Computed values

At the HISS level, a single O vacancy near where Al₂O₃ meets the Ga-terminated (001) face of GaAs (5.9 Å into the amorphous Al2O3 from interface 2, the lower cation-terminated (001) face of GaAs against Al2O3, at a site bonded to 3 Al) (remark: one site in one model; shallow levels aren't counted; includes a wider rearrangement of the stack; a lower structure may be missing) shows a defect charge q stable over the whole GaAs bandgap of 2 e.